Simulation summary

| Crystal | Space group | System | Theory | Mean radial displacement of the defect's first coordination shell (positive outward) [angstrom] | Largest displacement of a host atom [angstrom] |
|---|---|---|---|---|---|
| ordered Mg0.5Cd0.5S | R-3m | neutral Va_Mg, calculated in a cell of 28 atoms | r2SCAN | 0.143 | 0.147 |